crystal & symmetry & system & theory & remark & result \\
\hline
Cs2RbFeF6 & Fm-3m & (110)-oriented surface, 9.7 Å film & PBEsol+DMFT & - & largest persistent d-electron local moment in the paramagnet 4.816 Bohr magnetons; maximum equal-time d-shell moment 4.833 Bohr magnetons \\
Zr6N5 & C2/m & (110)-oriented surface, 13.9 Å film & HSE & - & work function Φ 3.3 eV \\
In4PbGe3Te4 & Pm & - & DFT-LDA & doubtful: it includes the strain energy of another functional's geometry & mixing enthalpy with respect to R-3m InGeTe and R-3m InPbTe -1.839 meV/atom \\
Sc4C3 & I-43d & substitutional Te impurity at the Sc site, 1 in 16 & HSE & doubtful: it includes the strain energy of another functional's geometry & ΔE_sub 5.1 eV \\
Rh2CoNi5Ag4 & P1 & - & HSE & - & DOS near E_F (about ±0.4 eV) 0.311 states/eV per atom; DOS spin polarization near E_F -17.60 %; highest spin moment of any atom 2.184 Bohr magnetons \\
LaMnRhGe2 & I-4m2 & - & PBEsol+DMFT & - & largest persistent d-electron local moment in the paramagnet 2.874 Bohr magnetons; maximum equal-time d-shell moment 3.196 Bohr magnetons \\
ZrNbCN & P3m1 & Pb substituting for Zr (site 3 of 3), 1 in 12 & r²SCAN & - & ΔE_sub 6.8 eV \\
SrAg3Al2 & P6/mmm & Pd substituting for Ag, 1 in 18 & r²SCAN & - & ΔE_sub -1.2 eV \\